FeCo2Ni2 (space group R3m), -1.5% biaxial strain in the (0001) plane
functional: HSEsol
remark: doubtful: the run may have ended in a false, metastable or unconverged electronic or spin state
density of states within about 0.2 eV of the Fermi level: 0.439 states/eV per atom
spin polarisation near the Fermi level: -55.08 %
largest spin moment on one atom: 3.034 μB

Cu5Ge (space group C2/m), -3.6% biaxial strain in the (100) plane
functional: DFT (r2SCAN)
density of states within about 0.2 eV of the Fermi level: 0.281 states/eV per atom
mean in-plane stress, positive in tension: -9.382 GPa

LaIrPb2 (space group Cmcm)
functional: r2SCAN+SOC
density of states within about 0.2 eV of the Fermi level: 0.518 states/eV per atom

CaFeSi2 (space group Cmcm), at 7.5 GPa
functional: mTASK
density of states within about 0.2 eV of the Fermi level: 0.408 states/eV per atom
largest spin moment on one atom: 2.172 μB

Nb<sub>2</sub>WRu<sub>4</sub>Co (space group C2/m)
functional: DFT-PBEsol
density of states within about 0.2 eV of the Fermi level: 1.079 states/eV per atom

V<sub>3</sub>MnAl<sub>2</sub>C<sub>2</sub> (space group P3m1)
functional: SCAN+rVV10
density of states within about 0.2 eV of the Fermi level: 0.476 states/eV per atom
spin polarisation near the Fermi level: -17.41 %
largest spin moment on one atom: 2.451 μB

TaPtSi (space group P-62m)
functional: BLYP
density of states within about 0.2 eV of the Fermi level: 0.617 states/eV per atom

CoPtTi2Si4 (space group Pm)
functional: r2SCAN+rVV10
density of states within about 0.2 eV of the Fermi level: 0.535 states/eV per atom

epsilon-Ni<sub>3</sub>N, (10-10) in-plane biaxial strain of +2%
functional: HISS
density of states within about 0.2 eV of the Fermi level: 0.333 states/eV per atom
energy relative to the unstrained cell: 7.525 meV/atom
mean in-plane stress, positive in tension: 6.164 GPa

Ir3Ni3Cu (space group Cm)
functional: DFT-PBEsol
density of states within about 0.2 eV of the Fermi level: 1.454 states/eV per atom

inverse Heusler Ti<sub>2</sub>FeGa (space group F-43m)
functional: vdW-DF-C09
density of states within about 0.2 eV of the Fermi level: 1.662 states/eV per atom
mean Fermi velocity: 1.524 10⁵ m/s

MgZr4In5 (space group P4/mmm)
functional: OFR2
density of states within about 0.2 eV of the Fermi level: 0.565 states/eV per atom

FeB (space group P-6m2)
functional: SCAN
density of states within about 0.2 eV of the Fermi level: 0.394 states/eV per atom
mean Fermi velocity: 4.009 10⁵ m/s

Fe<sub>2</sub>Si (space group P-3m1), +0.8% uniaxial strain parallel to [0001]
functional: DFT (LDA)
density of states within about 0.2 eV of the Fermi level: 0.648 states/eV per atom
spin polarisation near the Fermi level: 38.56 %
largest spin moment on one atom: 2.427 μB
magnetocrystalline anisotropy (positive for an easy axis): -0.044 meV/atom
magnetocrystalline anisotropy per volume (positive for an easy axis): -0.692 MJ/m³
orbital moment of the most magnetic element: 0.016 μB

Tl<sub>2</sub>IrBr<sub>5</sub> (space group P4/mmm)
functional: DFT (r2SCAN)
remark: doubtful: the cells may be in different spin or electronic states, so their differences needn't come from the stated change
density of states within about 0.2 eV of the Fermi level: 0.604 states/eV per atom

Pd<sub>7</sub>Pb (space group Fm-3m)
functional: BEEF-vdW
density of states within about 0.2 eV of the Fermi level: 1.361 states/eV per atom

Y<sub>2</sub>PdMn<sub>3</sub>Ga<sub>4</sub> (space group P-4m2)
functional: PBEsol+SOC
density of states within about 0.2 eV of the Fermi level: 0.732 states/eV per atom
largest spin moment on one atom: 3.415 μB
largest orbital moment on one atom, in size: 0.014 μB

NbSnPtTe<sub>6</sub> (space group R3)
functional: DFT (LDA)
remark: doubtful
density of states within about 0.2 eV of the Fermi level: 0.503 states/eV per atom

U<sub>2</sub>NiZnSn<sub>2</sub> (space group P-6m2), (0001) in-plane biaxial strain of +3%, no out-of-plane cell relaxation
functional: vdW-DF-cx
density of states within about 0.2 eV of the Fermi level: 1.457 states/eV per atom
spin polarisation near the Fermi level: 35.81 %
largest spin moment on one atom: 2.417 μB

HfNb<sub>2</sub>MoC<sub>4</sub> (space group C2/m), -1.5% uniaxial strain parallel to [001]
functional: vdW-DF-C09
density of states within about 0.2 eV of the Fermi level: 0.416 states/eV per atom
energy relative to the unstrained cell: 3.378 meV/atom
uniaxial stress, positive in tension: -6.622 GPa

Sr<sub>2</sub>ScPt<sub>4</sub>Ga<sub>3</sub> (space group P-4m2)
functional: hybrid DFT (HSE06)
density of states within about 0.2 eV of the Fermi level: 0.303 states/eV per atom

NbAuMg (space group P6<sub>3</sub>/mmc)
functional: MS1
density of states within about 0.2 eV of the Fermi level: 0.772 states/eV per atom

NiSbSe<sub>4</sub> (space group C2/m), pressure: 0.5 GPa
functional: hybrid DFT (HSE06)
density of states within about 0.2 eV of the Fermi level: 0.464 states/eV per atom

Ge<sub>7</sub>C (space group Pmm2)
functional: DFT (r2SCAN)
density of states within about 0.2 eV of the Fermi level: 0.049 states/eV per atom